According to DFT-HSE06, a Tl atom occupying a Cd lattice site (TlCd) in AgCuCdSiS₄ (space group I-4) (1 of 4 replaced) has a computed largest eigenvalue gap in the neighborhood of the Fermi level of 0.386 eV and a computed E_gap (HOMO-LUMO) of 0.000 eV. At the DFT-HSE06 level, a N atom occupying a C lattice site (NC) (site 2 of 7) in Sn₂Si₆C₇Ge (space group Cm) (1 of 14 replaced) (remark: doubtful: the cell isn't fully relaxed) shows a substitutional energy of 0.13 eV. At the DFT-PBEsol level, the neutral O interstitial (Oᵢ) in SrAuAs (strontium gold arsenide) (space group P-6m2) (cell size N_atoms = 36) shows a N(E) within ~0.4 eV of EF of 0.166 states/eV per atom. At the r²SCAN+SOC level, Mg3Sc3Pd2Au (space group P-62m) (remark: doubtful: it includes the strain energy of another functional's geometry) shows a formation enthalpy of -0.63 eV atom⁻¹.